First-principles data

Within DFT (r2SCAN), Al3AgNiCo in I4/mmm, tetragonal is found to have an enthalpy of formation of -0.39 eV atom⁻¹.

AuYSrS3 in C2/m, monoclinic was studied in hybrid DFT (HSE06), where its calculated band gap equals 0.85 eV.

Zn2CdMg2Se5 in I-4m2, tetragonal was studied in PET-OMat-S (machine-learned potential), where its enthalpy of formation equals -0.90 eV atom⁻¹.

NbTa4CrC6 in P2/m, monoclinic was studied in MS1, where its net spin moment equals 0.19 μB/atom.

Ni3CoRu4 in Imm2, orthorhombic was studied in PBEsol+DMFT, where its long-time d-shell moment in the paramagnet (maximum over sites) equals 0.509 μB, its largest instantaneous d-shell magnetic moment equals 1.593 μB and its quasiparticle mass enhancement factor m*/m_b equals 1.486.

Within hybrid DFT (HSE06), NiCr4InSe8 in F-43m, cubic (remark: doubtful) is found to have a net spin moment of 0.78 μB/atom.

Within DFT (r2SCAN), HfAgBaNaS4 in P-42_1m, tetragonal is found to have an enthalpy of formation of -1.57 eV atom⁻¹.

Within r2SCAN+rVV10, AlNiCl6 in C2/m, monoclinic (+4.5% biaxial (100) strain at constant perpendicular cell length) is found to have a net spin moment of 0.12 μB/atom.

C28H15N5 in P-1, triclinic (pressure: 1.5 GPa) was studied in rVV10, where its maximum first-shell N–neighbour separation r_max equals 1.169 angstrom and its relative change in volume ΔV/V_0 equals -8.300 %.

Within GFN1-xTB (tight binding), laitakarite (Bi4Se3) in R-3m, rhombohedral (uniaxial [0001] strain of -1.2%) is found to have an E(ε) − E(0) of 0.438 meV/atom and a uniaxial tensile stress (negative in compression) of -0.426 GPa.

ZnPd4O8 in R-3m, rhombohedral was studied in DFT (r2SCAN), where its density ρ equals 6.344 g/cm3, its ⟨d_NN⟩ equals 2.042 angstrom, its a-axis length equals 6.158 angstrom, its unit-cell parameter c equals 14.80 angstrom and its mean distance d_avg of the 6 nearest atoms from the Pd site equals 2.070 angstrom.

Within hybrid DFT (HSE06), AlSiO3 in P-31m, trigonal (remark: doubtful) is found to have a CBM effective mass of 1.10 m_e.

RuTe5 in Cmmm, orthorhombic was studied in DFT (PBEsol) (remark: doubtful), where its DOS near E_F (about ±0.2 eV) equals 0.606 states/eV per atom.

GaPt2Mn in Fm-3m, cubic was studied in MACE-MPA-0 (machine-learned potential), where its enthalpy of formation equals -0.52 eV atom⁻¹.

Within PET-OMAD-S+D3(BJ) (machine-learned potential), W2HfSe8 in P-3m1, trigonal (remark: doubtful: it relaxed to a cell whose proportions differ from the given one's by over 8%) is found to have a frequency of the lowest Γ-point optical mode (negative values denote imaginary frequencies) of 18.16 cm-1.

Within DFT-LDA, C16H6Cl2N4 in P2_1/c, monoclinic is found to have a hole effective mass m_h* harmonically averaged over directions of 2.163 m_e.